DFT results

Formula	Case	Method	Remark	Forward reaction barrier [eV]
gallium dangling bond back-bonded to three nitrogen atoms near the interface of SiO2 on polar GaN faces	0.7 Å into the GaN from interface 1, the Ga face, (0001), of GaN against SiO2, total charge 0, reaction: among the atoms of Ga-H + H′2, a step that breaks Ga-O, Ga-H and H-H and forms Ga-H and H-H	r2SCAN+rVV10	one path at one site in one model; a more direct path may be much lower; not checked against measurements	0.87